[r2SCAN+rVV10] KSrTa2O6 [P4/mmm]: volume per atom = 12.8 Å³ per atom
[r2SCAN meta-GGA] Pt6CuSn [Fm-3m]: ΔH_f = -0.24 eV atom⁻¹
[r2SCAN+rVV10] Na2PdS2 [Cmc21], (021) surface: surface energy per unit area = 0.55 J m⁻²
[HSE06 hybrid DFT] AgZnGaSe3 [I-42d]: total magnetic moment per atom = 0.00 μ_B/atom